Simulation summary

baddeleyite (O₂Zr), H–N defect pair (Hᵢ–N_O), charge -1, spin 1/2, on the O site with 3 Zr at a mean 2.09 Å, about C1 symmetry, nucleus: Zr with 7 O at 2.09 to 2.27 Å, 3.3 Å from the atom with the most spin | DD-PBE0 on HSE06 geometries (remark: not checked against measurements; this charge is never the stable one) | quadrupole coupling eQVzz/h of ⁹¹Zr -16.1 MHz